1. Be4ZnS5 (space group R3m): DFT (r2SCAN) density 2.816 g/cm³, mean distance to the nearest neighbour 2.119 Å, lattice constant a 3.516 Å, lattice constant c 43.26 Å, mean distance from the Be site to its 4 nearest neighbours 2.131 Å
2. MgZn4Se2Te3 (space group R3m): DFT (PBEsol) volume 26.6 Å³ per atom
3. SrGeTe2 (space group R-3m): DFT (PBEsol) formation energy -0.82 eV per atom
4. LaYAgAl (space group P4mm), constrained to the LaYAgZn lattice: DFT (r2SCAN) mean distance to the nearest neighbour 3.105 Å, mean distance from the Al site to its 13 nearest neighbours 3.342 Å
5. Ta3Mn3Ir3AlTl2 (space group Imm2): DFT (r2SCAN) mean distance from Tl to its 8 nearest neighbours 2.752 Å
6. Y4PNS2 (space group P2/m): LAK density of states within about 0.2 eV of the Fermi level 0.286 states/eV per atom
7. TiVBr6 (space group P-31m): rVV10 elastic constant C44 4.09 GPa, highest zone-centre vibration of the computed cell 281.0 cm⁻¹, largest spin moment on one atom 2.186 μB, Poisson's ratio (Hill average) 0.287
8. Zr2SnS6 (space group C2/m): HSE06+D3(BJ) hole mass (harmonic mean over directions) 0.582 m_e, shear modulus (Hill average) 27.68 GPa, Young's modulus (Hill average) 68.57 GPa, highest zone-centre vibration of the computed cell 358.8 cm⁻¹, Poisson's ratio (Hill average) 0.238
9. CaAgZnSi2 (space group I-4m2), +3% (001) biaxial strain: DFT (r2SCAN) density of states within about 0.2 eV of the Fermi level 0.210 states/eV per atom, mean in-plane stress, positive in tension 4.113 GPa
10. TiMo2Sn (space group Ama2): SevenNet-0 (machine-learned potential) bulk modulus 184 GPa
11. ScInGaAl (space group Pmmm): TM volume 18.4 Å³ per atom
12. YTaGe (space group P4/nmm): r²SCAN+SOC formation energy -0.68 eV per atom
13. wurtzite ZnS (space group P63mc): DFT (PBEsol) theoretical band gap 2.16 eV [expt.: band gap 3.91 eV (2H, 2 K, gap at Gamma)]
14. Ta2SiGe (space group P2/m): LDA (VWN) density of states within about 0.2 eV of the Fermi level 0.424 states/eV per atom, mean Fermi velocity 7.501 10⁵ m/s
15. InGaAl4N4P2 (space group Cm): HSE12s density of states within about 0.4 eV of the Fermi level 0.039 states/eV per atom, energy of mixing from InAl2N2P and GaAl2N2P in the P3m1 structure -1.179 meV/atom
16. IrRhHgGa (space group F-43m): hybrid DFT (HSE06) elastic constant C44 40.76 GPa, Poisson's ratio (Hill average) 0.404, longitudinal speed of sound in a polycrystal 4.122 km/s, transverse speed of sound in a polycrystal 1.651 km/s, elastic Debye temperature 224.4 K
17. MgZnHfTiN4 (space group P2/m): DFT (r2SCAN) volume 10.5 Å³ per atom
18. BaZnO2 (barium zincate) (space group P3121), under uniaxial strain of -3.6% in the [0001] direction: DFT (r2SCAN) lowest optical phonon at the zone centre (negative if imaginary) 80.22 cm⁻¹, mean electronic relative permittivity 3.876, long-wavelength refractive index (mean over directions) 1.969, birefringence (extraordinary less ordinary index) 0.004
19. NbTaCo (space group Imma): MACE-MPA-0 (machine-learned potential) (remark: without LO-TO splitting) highest zone-center phonon frequency 226 cm⁻¹
20. Sn2PbSi (space group R3m): optB86b-vdW (remark: doubtful: it includes the strain energy of another functional's geometry) formation energy 0.24 eV per atom
21. Li2HgBr4 (space group P-42m): hybrid DFT (HSE06) theoretical smallest direct gap 3.362 eV
22. Sn4S3Se (space group P4/mmm): DFT (r2SCAN) formation energy -0.39 eV per atom
23. HfSnZrSe5Te (space group Cm): rVV10 formation energy -0.86 eV per atom
24. W3Mn (space group Fm-3m): OFR2 formation energy 0.12 eV per atom